Simulation summary

Ru_3/α-Al$_{2}$O$_{3}$(0001) (clean surface), lowest flat-lying form by r2SCAN+rVV10 (remark: the flat form isn't level) -> shortest Ru-Ru distance in the cluster 2.25 angstrom, minimum distance to surface O atoms 2.24 angstrom, net Bader charge of the cluster -0.06 e, Hirshfeld net spin population N↑ − N↓ of the cluster 5.9 μB, cluster/support interaction energy with the isolated cluster kept at its adsorbed geometry (positive for attraction) 4.14 eV
aqueous cleavage of the Si-Br bond of Si(SiH3)3-Br (a cluster model of silicon after a halogen's etch) by HO2⁻ (keeping its O-O bond), 3 further explicit waters, etchant at 1 mol/L, associative path by B3LYP-D4/C-PCM (remark: this method missed its lab check; rough, as its top isn't a saddle) -> Gibbs free energy increase at 25 °C between the two points that define the ωB97M-V barrier 38.9 kJ/mol
O–Si bond cleavage in adsorbed SiO on Mo(111), leaving O* and Si* by optB88-vdW//rev-vdW-DF2 (remark: the same calculation in rev-vdW-DF2 missed its lab check) -> forward barrier E$_{a}$,fwd, referenced to the adsorbed reactant 0.46 eV, transition-state energy referenced to the vapour-phase reactant -3.50 eV
dissociative electron attachment to gas-phase RuF2(NH2) yielding RuF(NH2)⁻ + F by ωB97M-V//ωB97X-D3(BJ) (remark: not checked against measurements; a ground state's spin is unsure) -> thermochemical threshold at 0 K 2.37 eV
an isolated pair of neutral Tc and Hf atoms, lowest electronic state found, relative to the separate atoms by scalar-relativistic Hartree-Fock (remark: not checked against measurements) -> E$_{int}$ at R = 0.35 Å 10346.9 eV, E$_{int}$ at R = 0.4 Å 7080.1 eV, E$_{int}$ at R = 0.45 Å 4951.4 eV, E$_{int}$ at R = 0.5 Å 3473.2 eV, E$_{int}$ at R = 0.6 Å 1823.2 eV, E$_{int}$ at R = 0.7 Å 1033.8 eV
180° wall between polar domains on the (10$\bar{1}$0) plane of wurtzite MgTe, the zigzag inversion boundary IDB* by RPA@r2SCAN on r2SCAN+rVV10 geometries (remark: not checked against measurements; in a short cell, with convergence untested) -> wall energy 74 mJ/m², E$_{a}$ for one-step motion of the whole domain wall, per unit area 168.0 mJ/m²
the reaction N2* → 2 N* on Ir(111) precovered with 3.9 NH per nm², 1.03 nm² cell by rev-vdW-DF2 (remark: this method missed its lab check on clean surfaces' barriers; the layer rearranges into a lower form than its reference; the barrier may be far too high, as the path may not begin at the reactant's lowest pose; counts from the reactant's rearranged layer; the top may be too high, as its layer is in a higher form than the reactant's; the search may have missed a lower arrangement of the layer) -> forward barrier E$_{a}$,fwd, referenced to the adsorbed reactant 2.91 eV, reverse reaction barrier with respect to separately adsorbed products 2.49 eV
α-quartz SiO2(0001) with 9.7 geminal silanols per nm², etch step (*O)2SiF2 + HCOOH(g) → (*O)SiF2(OCHO) + *OH (HCOOH breaking the Si-O back bond), 1.44 nm² cell by transition-state theory on RPBE//r2SCAN+rVV10 (remark: r2SCAN+rVV10 missed its lab check on barriers) -> log10 of the pseudo-first-order rate constant in s⁻¹ per free site, from the gas at 1 Torr and 25 °C -35.1, log10 of the pseudo-first-order rate constant in s⁻¹ per free site, from the gas at 1 Torr and 250 °C -20.3, log10 of the pseudo-first-order rate constant in s⁻¹ per free site, from the gas at 1 Torr and 600 °C -12.3, log10 of the rate coefficient in s⁻¹ for crossing the activation barrier from the adsorbed state, 25 °C -25.5, log10 of the rate coefficient in s⁻¹ for crossing the activation barrier from the adsorbed state, 250 °C -9.7
Si(111), with one H on each top Si atom, etch step (*Si)SiI3 → *SiI + SiI2(g) (SiI2 leaving), 1.15 nm² cell by transition-state theory on RPBE//r2SCAN+rVV10 (remark: r2SCAN+rVV10 missed its lab check on barriers) -> log10(k/s⁻¹) for barrier crossing at 25 °C -8.5, log10(k/s⁻¹) for barrier crossing at 250 °C 0.7, log10(k/s⁻¹) for barrier crossing at 600 °C 5.6
gas-phase reaction Ga(NMe2)2 → Ga(NMe2) + NMe2 by a collision-limit estimate on PBE0-D3(BJ) (remark: not checked against measurements) -> upper-limit estimate of log10(k$_{∞}$ / s⁻¹) at T = 200 °C 7.6, upper-limit estimate of log10(k$_{∞}$ / s⁻¹) at T = 300 °C 9.5, upper-limit estimate of log10(k$_{∞}$ / s⁻¹) at T = 400 °C 10.9
hydroxylated monoclinic HfO$_{2}$($\bar{1}$11) surface with terminal and bridging OH densities of 2.3 and 2.3 nm⁻², respectively, reaction Mo(CO)6 → Mo(CO)5* + CO (neutral ligand's displacement), 1.31 nm² cell by rev-vdW-DF2//r2SCAN+rVV10 (remark: not checked against measurements; a more strongly bound state lies off this path; the barrier may be largely the molecule's release from another site) -> surface reaction barrier from the adsorbed reactant, E$_{act}$ 1.17 eV, overall energy barrier including desorption (largest rise from any state to a later one) 1.17 eV
Si$_{0.5}$Ge$_{0.5}$(100)-(2×1):Cl (1 Cl per dimer atom), reaction Cl* + B2H6 → H* + B2H5Cl, 1.22 nm² cell by r2SCAN+rVV10 (remark: this method missed its lab check on barriers; a lower path may exist; one random arrangement of the alloy) -> E$_{TS}$ − E$_{IS}$, with the adsorbed state as initial state (IS) 1.72 eV, apparent activation energy relative to the separated reactants 1.53 eV
the gas-phase dissociative ionization e⁻ + NiHI → NiH⁺ + I + 2 e⁻ by PBE0-D3(BJ)//ωB97X-D3(BJ) (remark: not checked against measurements) -> thermochemical threshold at 0 K 10.83 eV
Si–Cl bond cleavage by HF$_{2}$⁻ in aqueous solution in the Si(OSiH$_{3}$)(OH)$_{2}$-Cl cluster model of SiO$_{2}$ with residual Cl, 3 further explicit waters, etchant at 1 mol/L, associative path by ωB97M-V/SMD//B3LYP-D4 (remark: this method missed its lab check; the change with temperature is unreliable) -> Gibbs free energy barrier at 80 °C (largest rise from the reactants or any preceding minimum) 36.0 kJ/mol, log10 of the Eyring rate constant per bond (s⁻¹) at 80 °C and 1 M etchant 7.5
anatase TiO$_{2}$:Nd,H (1 Nd replacing Ti, 1 interstitial H, 8-formula-unit cell), lowest arrangement found, stress-free, space group P1, the ideal anatase cell's axes a ≤ b by r2SCAN+rVV10 (remark: not checked against measurements) -> lattice constant a 3.747 angstrom, unit cell parameter b 3.748 angstrom, unit-cell edge length c 10.395 angstrom, V per formula unit 36.47 Å^3, largest deviation of α, β or γ from 90° 2.0 °
HfO$_{2}$ (polar orthorhombic Pca2₁) doped with Sc on 6.25% of the cation sublattice and charge-balanced by vacancies on 1.56% of O sites, (111) film at +3% biaxial strain, one quasi-random Hf30Sc2O63 cell, single domain, axis 1 the long one and 3 along the polarization as counted from fluorite by r2SCAN meta-GGA (remark: not checked against measurements) -> C11 95 GPa, C22 332 GPa, C33 340 GPa, C23 71 GPa, C13 -19 GPa, C12 6 GPa
Co(CO)2(NO) adsorbed on Co/Si-terminated CoSi2(110) by rev-vdW-DF2 -> sum of net atomic Bader charges over the adsorbate -0.49 e, ΔΦ$_{ads}$ at an area of 1.21 nm² per adsorbate 0.32 eV, upper end of the adsorbate's harmonic vibrational spectrum 1873 1/cm
the reaction RuCl2* + H* → RuCl* + HCl* on Al-terminated RuAl(100) by harmonic transition-state theory on optB88-vdW//rev-vdW-DF2 (remark: the same calculation in rev-vdW-DF2 missed its lab check on barriers; only an estimate, as no saddle converged) -> 200 °C forward rate constant per site at unit coverages, log10(k/s⁻¹) -3.1, 300 °C forward rate constant per site at unit coverages, log10(k/s⁻¹) -0.1, 400 °C forward rate constant per site at unit coverages, log10(k/s⁻¹) 2.1, log10 k$_{b}$ (s⁻¹ per site, unit coverages) at 300 °C 10.7
clean tungsten (110) surface, MoO2Cl2 adsorbed on a full inhibitor layer of acetylacetone (enol) (bound by Hacac → C5H7O2* + ½ H2; 2.7 per nm²), 1.48 nm² cell by transition-state theory on r2SCAN+rVV10 (remark: not checked against measurements; it binds more strongly between the inhibitors; with estimated vibrations) -> Arrhenius activation energy of molecular desorption at 400 °C 0.50 eV, log₁₀ of the Arrhenius prefactor for desorption of the intact molecule, in s⁻¹, at 400 °C 16.4, log10(k$_{des}$/s⁻¹) for molecular desorption at 250 °C 11.6, log10(k$_{des}$/s⁻¹) for molecular desorption at 400 °C 12.7
PH$_{2}$⁻ + SH channel of dissociative attachment to PH$_{2}$(SH) in the gas phase by CCSD(T)//ωB97X-D3(BJ) (remark: not checked against measurements) -> thermochemical threshold at 0 K 1.53 eV
bare AlN(10-10), surface Al atom (bonded to 3 N, and to C of the adsorbate; level with the adsorbate-free surface's top heavy atom) beside reacted AlMe3 (split into C2H6Al (on Al and N) and CH3 (on Al)), coverage 1.08 per nm² by PBEsol ΔSCF on r2SCAN+rVV10 geometries (remark: its lab check passed, but had no case like this; other products may be lower) -> ΔE$_{B}$(Al 2p3/2) relative to the substrate line 0.73 eV
interstitial Al in amorphous SnO$_{2}$, Fermi level at mid-gap by PBEsol on r2SCAN geometries (remark: not checked against measurements; a learned potential made the glass) -> most stable charge state 3 e
Ti-doped polar orthorhombic ZrO$_{2}$ (Pca2₁) with Ti on 6.25% of cation sites, clamped to the polar phase's (111) plane at -3% biaxial strain, in its own lowest orientation, one quasi-random Zr30Ti2O64 cell by r2SCAN+rVV10 (remark: not checked against measurements) -> total energy relative to the ferroelectric orthorhombic (Pca2_1) film -0.8 meV per formula unit
amorphous InGaZnO$_{4}$ (a-InGaZnO$_{4}$), Zn atom (with a share of the trapped electrons; neighbours O at 1.97, 2.04 and 2.05 Å; nearest metal Ga at 2.50 Å; 4.31 Å from the defect) at interstitial H (charge -1; as a hydroxyl; nearest metals Ga at 2.2 Å, Zn at 2.3 Å, Ga at 2.7 Å, Ga at 2.7 Å and In at 3.0 Å) by r2SCAN meta-GGA (remark: such values missed their lab check; a learned potential made the glass; metals trap two of the electrons, and in HSE06 such forms are almost never as stable as charge +1) -> ⁶⁷Zn C_Q -17.8 MHz, η (EFG) 0.45
LaPdTl (P-62m), r2SCAN structure by HSE06 + Boltzmann transport with a constant relaxation time (remark: the same calculation in r2SCAN missed its lab check on Hall coefficients for a constant mean free path; so anisotropic that a polycrystal's value can lie far from the mean) -> normal Hall coefficient at 295 K (low field along a, negative for n-type conduction) 3.00 ×10⁻¹⁰ m³/C, low-field ordinary R$_{H}$ (295 K, H ∥ c) 8.71 ×10⁻¹⁰ m³/C, directional mean of the ordinary Hall coefficient for ω$_{cτ}$ ≪ 1 at 295 K (R$_{H}$ < 0 for electrons) 4.90 ×10⁻¹⁰ m³/C
amorphous silicon oxyfluoride (SiOF) whose F atomic fraction is 7% (represented by Si$_{36}$F$_{8}$O$_{68}$), reaction Si-O + NH3 → Si-NH2 + H-O of one molecule with one Si-O bond, mean over 3 typical bonds by r2SCAN+rVV10 (remark: barely checked against measurements; the glass is a bond-switching model; probably about 0.2 eV too low, to judge by coupled cluster on molecules; at some sites it includes the molecule's move from another atom, where it may react more easily) -> reaction barrier measured from the molecule's most stable state beside the bond 1.86 eV
baddeleyite (zirconium(IV) oxide), C substitutional on O paired with a F substitutional on O (CO–FO), charge -1, on the O site with 4 Zr at 2.15 to 2.27 Å and the O site with 3 Zr at 2.05 to 2.16 Å, atom: Zr with 5 O at 2.08 to 2.29 Å, 1 C at 2.12 Å and 1 F at 2.35 Å, 2.1 Å from the defect by r2SCAN meta-GGA -> net Bader charge on Zr in the ground state 2.49 e, Zr Bader charge variation ΔQ with respect to the perfect lattice -0.17 e
SbMe3 adsorbed on bare Cu(111), coverage 1.14 per nm², intact by rev-vdW-DF2 (remark: the same calculation in r2SCAN+rVV10 missed its lab check) -> adsorption energy, defined as E(adsorbate/surface) − E(surface) − E(free adsorbate) -1.21 eV
amorphous 2:1:1 indium-gallium-zinc oxide, O atom (bonded to 2 In and 2 Zn; 2.80 Å from the defect) at interstitial H (charge +1; as a hydroxyl; nearest metals Zn at 2.3 Å, Ga at 2.4 Å, Zn at 2.9 Å, Zn at 3.0 Å and In at 3.0 Å) by HSE06 on r2SCAN geometries (remark: such values missed their lab check; a learned potential made the glass; the structure isn't a minimum in HSE06) -> ¹⁷O QCC (C_Q) -1.95 MHz
bixbyite diindium trioxide (Ia$\bar{3}$), native O interstitial (O$_\text{i}$), charge -1, spin 1/2, about C1 symmetry, nucleus: In with 7 O at 2.15 to 2.33 Å, 2.15 Å from the atom with the most spin by PBEsol on HSE06 geometries (remark: this charge is never the stable one) -> e²Qq/h of ¹¹⁵In 132 MHz, spin-up minus spin-down electron count in the atom's Voronoi cell -0.003 electrons
gaseous MoO2(NEt2)⁻, singlet, anion of: (diethylamido)dioxomolybdenum by r2SCAN-D4//ωB97X-D3(BJ) -> E$_{el}$(S = 1) − E$_{el}$(S = 0) 0.30 eV
beta-trisilicon tetranitride, Hf substitutional on Si (HfSi), charge -1, spin 1/2, about Cs symmetry, nucleus: Si with 4 N at 1.67 to 1.77 Å, 2.95 Å from the atom with the most spin by PBEsol on HSE06 geometries (remark: the isotropic part lacks core polarization) -> ²⁹Si isotropic hf coupling (A$_{xx}$ + A$_{yy}$ + A$_{zz}$)/3 -22.4 MHz, A$_{dip}$(²⁹Si) (A∥ = A$_{iso}$ + 2A_dip) -0.94 MHz